DFT results

- Au₄CsRbP₂ (F222, #22): r2SCAN+rVV10 volume per atom 32 A^3/atom
- Sn₂Pt₂NbSc (Pmn2₁, #31), (100) surface plane, 8.8 Å film: DFT-PBEsol electron affinity χ 4.1 eV